{"formula": "ScRe2CoB3 (scandium rhenium cobalt boride)", "sg": "Cmcm", "xc": "r2SCAN", "ρ [g/cm3]": 11.61, "cohesive energy of the solid [eV/atom]": 6.47, "Fermi-level density of states [per eV per atom]": 0.281}
{"formula": "MgPdC (magnesium palladium carbide)", "sg": "C2/m", "xc": "r2SCAN", "ρ [g/cm3]": 5.78, "decomposition energy (negative if stable) [meV/atom]": 73, "cohesive energy of the solid [eV/atom]": 4.88, "Fermi-level density of states [per eV per atom]": 0.23}
{"formula": "Mg2CrTiN4 (magnesium chromium titanium nitride)", "sg": "C2/m", "xc": "r2SCAN", "incompressibility [GPa]": 212}
{"formula": "Sn4WSiO9", "sg": "I-4", "xc": "HSE06", "calculated direct gap Eg^dir [eV]": 3.56}
{"formula": "GaZnMn6Nb6Si4(010) slab", "sg": "C2/m", "xc": "r2SCAN", "surface formation energy [J m⁻²]": 2.34}
{"formula": "TiSO4", "sg": "Fmm2", "xc": "r2SCAN+U+rVV10", "calculated E_gap [eV]": 0.89}
{"formula": "V4PoTe3", "sg": "Pmm2", "xc": "a test of r2SCAN+rVV10's magnetic order (no splitting calculated)", "remark": "not an altermagnet, but too close in energy to one to be ranked", "mean AM spin splitting at the HSE06 level [eV]": 0.000}
{"formula": "BiMgSrNaSe", "sg": "P4/nmm", "xc": "HSE06", "calculated E_gap [eV]": 1.29}
{"formula": "HfMoO5 (hafnium molybdenum oxide)", "sg": "P4_12_12", "xc": "r2SCAN+rVV10", "ρ [g/cm3]": 5.27, "decomposition energy (negative if stable) [meV/atom]": 92, "cohesive energy of the solid [eV/atom]": 6.61}
{"formula": "CoPd3Ge4 (cobalt palladium germanide)", "sg": "Pm", "xc": "r2SCAN", "V/N [Å3/atom]": 15.3}
{"formula": "Mn3Ti2TcO9 (manganese titanium technetium oxide)", "sg": "P3c1", "case": "(01-11)-oriented surface", "xc": "r2SCAN+U", "surface formation energy [J m⁻²]": 1.45}
{"formula": "intermetallic Ta6AlBi(100) slab", "sg": "F4_132", "xc": "r2SCAN", "surface formation energy [J m⁻²]": 2.08}
{"formula": "Ir2P", "sg": "Fm-3m", "case": "(110) surface", "xc": "r2SCAN", "surface formation energy [J m⁻²]": 2.08}
{"formula": "ZnPtS2 (zinc platinum sulfide)", "sg": "P4_2/mmc", "case": "(001)-oriented surface", "xc": "r2SCAN", "remark": "may be polar", "surface formation energy [J m⁻²]": 1.94}
{"formula": "Sn2B2O7(11-1) slab", "sg": "C2/m", "xc": "r2SCAN", "surface formation energy [J m⁻²]": 0.81}
{"formula": "LaPd6Si3 (lanthanum palladium silicide)", "sg": "P4/mmm", "xc": "r2SCAN", "net magnetization [Bohr magnetons per atom]": 0.00}
{"formula": "FeReF7 (iron rhenium fluoride)", "sg": "P1", "xc": "r2SCAN+U+rVV10", "remark": "the magnetic order is undecided", "net magnetization [Bohr magnetons per atom]": 0.22}
{"formula": "intermetallic LaNiRhAl5", "sg": "Imm2", "xc": "r2SCAN", "calculated E_gap [eV]": 0.00}
{"formula": "Na4TlNiO3 (sodium thallium nickel oxide)", "sg": "P4/mmm", "xc": "r2SCAN", "incompressibility [GPa]": 53}
{"formula": "Ca5Li2As2S3", "sg": "R-3m", "xc": "r2SCAN+rVV10", "V/N [Å3/atom]": 21.7}
{"formula": "ilmenite-type MnNiO3", "sg": "R-3", "case": "start: HSE06", "xc": "spin-polarised G₀W₀@HSE06 (with r2SCAN+U's spin-orbit coupling added)", "G0W0(HSE06) quasiparticle gap including SOC [eV]": 3.47, "conduction band edge spin splitting (HSE06+G0W0 with SOC) [eV]": 0.27, "E(lowest empty d) − E_CBM (G₀W₀/HSE06 + SOC) [eV]": 0.00}
{"formula": "Cs4SiTe4(431) slab", "sg": "P-43m", "xc": "r2SCAN+rVV10", "surface formation energy [J m⁻²]": 0.18}
{"formula": "SrBr2 (strontium bromide)", "sg": "P4/n", "xc": "r2SCAN", "incompressibility [GPa]": 24}
{"formula": "Mg2LaAsS5", "sg": "P-1", "xc": "r2SCAN+rVV10", "ρ [g/cm3]": 3.76}